DFT results

formula	symmetry	case	experimental value	method	remark	result
ReMo3SSe7	P3m1	-	-	LDA	-	density of states within about 0.4 eV of the Fermi level 0.354 states/eV per atom; spin polarisation near the Fermi level 2.62 %; largest spin moment on one atom 0.083 μB
TaMoC2	P-6m2	-	-	MN12-SX	-	density of states within about 0.2 eV of the Fermi level 0.360 states/eV per atom; mean Fermi velocity 5.011 10⁵ m/s
RhMn3Ag2	Pm	-	-	HSE	doubtful	energy of formation -0.15 eV/atom
auricupride (AuCu3)	-	+1.2% shear, axes [001] and [110]	unstrained AuCu3 (Pm-3m): band gap = 0 eV (a metal, no gap)	vdW-DF3-opt2	-	theoretical band gap 0.00 eV
BaLaFeTiO6	I-4	-	-	r²SCAN	not the ground state	energy of formation -3.10 eV/atom
PdRuF6	P-3	-	-	optPBE-vdW	-	net moment 0.07 μB/atom
Mg3Nb6O11	P-3m1	-0.75% biaxial strain parallel to (0001)	unstrained Mg3Nb6O11 (P-3m1): a = 6.042, c = 7.466 Å (single crystal, single-crystal X-ray diffraction)	HSE	-	lattice constant a 5.979 Å; lattice constant c 7.481 Å; density 5.782 g/cm³; mean distance to the nearest neighbour 2.029 Å; shortest distance from O to its first shell of neighbours 1.966 Å; longest distance from O to its first shell of neighbours 2.205 Å
Sc4SnAsTe2	P2/m	-	-	MACE-MPA-0 (machine-learned potential)	-	energy of formation -1.09 eV/atom